{"formula": "InGaZnO4 (R3m) with Sn on 6.25% of the In sites (7.7×10²⁰ cm⁻³)", "case": "crystal with Ga and Zn in separate layers, periodic array of neutral dopants, at the undoped r2SCAN lattice, no spin-orbit coupling", "xc": "r2SCAN", "remark": "not checked against measurements", "shift of the valence band maximum on doping, referenced to the host atomic cores [eV]": 0.006, "unfolded spectral weight of the valence band maximum [%]": 100, "fraction of the valence band edge state on tin [%]": 0.0, "dopant-induced CB edge shift (host-core reference) [eV]": -0.076, "spectral weight retained by the conduction band edge [%]": 99, "Sn contribution to the conduction band minimum [%]": 2.3}